First-principles data

At the DFT-HSE06 level, a (100)-oriented KBiO2 surface (C2/c, #15) (thickness t = 9.6 Å) shows an ionization potential of 5.85 eV.
At the DFT-PBEsol level, a Sb-for-In substitution in InGaZnO4 (R3m, #160) (1 out of 4) shows a calculated largest gap near E_F of 0.749 eV and a calculated ε(lowest unoccupied) − ε(highest occupied) of 0.749 eV. As measured, undoped InGaZnO4 (R-3m) has a band gap of 3.5 eV (single crystal).
At the MACE-MPA-0 (machine-learned potential) level, a neutral missing Rh atom (next to 10 Mg) in Mg9LaRh3 (P-1, #2) (vs. pure elements, 26 atoms/cell) shows a ΔE_f of 1.92 eV.
According to DFT (LDA), K2CuIrH6 (P-3m1, #164) has a calculated direct gap E_g,dir of 1.630 eV.
At the rMS-RPBEl level, CdSnSe2 (P-1) shows a calculated ε(lowest unoccupied) − ε(highest occupied) of 0.000 eV.
According to rev-vdW-DF2, Ni substituting for Au in CuAuO2 (I4122) (1 in 8) has a density of states within about 0.4 eV of the Fermi energy of 0.488 states/eV per atom.
According to DFT-r2SCAN, an Y-for-Ba substitution (next to 5 Ba and 4 Ga) in Ba4AuGa (P4/mmm, #123) (1 out of 16) has a substitutional energy of 0.11 eV.
At the optB88-vdW level, Ba2Mg6In (C2/m, #12) (remark: doubtful) shows a density of states within about 0.2 eV of the Fermi energy of 0.555 states/eV per atom.
According to DFT-r2SCAN, a (11-20)-oriented RbLiRuF6 surface (P312, #149) (thickness t = 10.6 Å) has a surface energy of 0.74 J/m2.
At the SCAN+rVV10 level, Li2RhAl (F-43m, #216) shows a power reflection coefficient at 589 nm of 68.44 %, an optical constant n at 589 nm of 1.784, an optical constant n at 193 nm of 1.114 and an optical extinction coefficient at a wavelength of 193 nm of 1.179.
At the DFT-PBEsol level, HfMoN2 (Pnma, #62) shows a Debye temperature Θ_D from the average sound velocity of 579.1 K.
At the r²SCAN+SOC level, an Ag-for-Nb substitution in Heusler NbRu2Al (1 out of 8) shows a substitutional energy of 3.51 eV.